Sr2ScNbO6 (I4/m), +1.5% uniaxial strain along [100] | LAK (remark: doubtful: the result may have an error that comes from the set-up or the analysis) | m_e*: 0.84 m_0
Sn₄S₅Se₃ (No. 160), biaxially strained by +0.8% in the (0001) plane | LDA | m_e*: 0.33 m_0
LaTiAsO6 (P312) | PBEsol+U | m_e*: 0.75 m_0
ZnHgS₂ (No. 115), lattice fixed to that of CdHgS₂ | PBE | m_e*: 0.05 m_0